Computed values

At the r2SCAN+rVV10 level, Ga(010) on Ta2O5(111) (B-type pentoxide structure) shows an interface spacing of 1.73 Å.
At the DFT (r2SCAN) level, the Th-Al compound Th2Al [I4/mcm] shows an energy liberated by reaction with solid Al of 0.74 eV per Al atom and a first-stage gravimetric Al uptake capacity of 16.5 %.
According to r2SCAN+rVV10, Pnma Bi2S3(100) on P213 ZrOS(110) has a work of separation per unit area of 0.545 J/m2, a d_min (film–substrate) of 2.64 Å and an interfacial dipole energy of -0.477 eV.
At the r2SCAN+rVV10 with HSE06 band edges level, tetragonal CuInSe2(110) deposited on tetragonal CuGaSe2(110) shows a valence band offset of CuInSe2 with respect to CuGaSe2 of 0.0641 eV and a conduction band offset of CuInSe2 with respect to CuGaSe2 of -0.558 eV.
According to r2SCAN+rVV10, the antifluorite Rh2P(100)/rhombohedral Ba3Nb2O8(01-12) interface, coincidence cell 2 has a d_min (film–substrate) of 2.13 Å and an interfacial dipole energy of 1.58 eV.
According to r2SCAN+rVV10 with HSE06 band edges, monoclinic Lu2SiO5(20-1) deposited on antifluorite Mg2Si(110), coincidence cell 2 has a valence band offset of Lu2SiO5 with respect to Mg2Si of -4.22 eV and a conduction band offset of Lu2SiO5 with respect to Mg2Si of 1.76 eV.
At the HSE06 with spin–orbit coupling level, the Ga0.1875Al0.8125As/Ga0.6875In0.3125P interface, coherently strained to (001)-oriented GaAs shows a conduction band offset of Ga0.6875In0.3125P with respect to Ga0.1875Al0.8125As of 0.0418 eV, a valence band offset of Ga0.1875Al0.8125As with respect to Ga0.6875In0.3125P of -0.0489 eV, a theoretical bandgap of Ga0.1875Al0.8125As of 1.97 eV and a theoretical bandgap of Ga0.6875In0.3125P of 1.96 eV.
At the r2SCAN+rVV10 level, 1L InSe contacted by TiN(100) shows a work of adhesion W_adh for rigid separation of 0.553 J/m2, an interface distance d of 3.03 Å, a work function Φ of the contact of 2.86 eV and a change in E_vac after adding the 2D layer of 1.17 eV.
According to r2SCAN+rVV10, a vertical ZrS3/phosphorene heterostructure of monolayers has an interfacial binding energy (E_b) of 17.1 meV/Å^2, an interlayer separation of 3.44 Å and an interface dipole potential step of -0.0754 eV.
According to HSE06 with spin–orbit coupling, the CdSe/MgSe interface, coherently strained to (001)-oriented CdS0.9375Te0.0625 has a conduction band offset of MgSe with respect to CdSe of 1.30 eV, a valence band offset of CdSe with respect to MgSe of 0.916 eV, a theoretical bandgap of CdSe of 1.31 eV and a theoretical bandgap of MgSe of 3.53 eV.
According to r2SCAN+rVV10, P21/m ZrTe3(001) on P63/mmc BaAgP(10-10) (remark: this method failed a lab check: work of separation) has a work of separation per unit area of 0.589 J/m2.
At the r2SCAN+rVV10 level, P6/mmm LaCu2(0001) on P63/mmc Zr2N2S(0001) shows a d_min (film–substrate) of 2.40 Å and an interfacial dipole energy of -1.21 eV.